Within r2SCAN+rVV10, lithium orthovanadate (112) (space group I-42m, tetragonal) is found to have a surface energy γ of 0.92 J m⁻².
Ga4SbAs2P (space group Pmn21) was studied in r2SCAN+rVV10, where its bulk modulus K equals 72 GPa.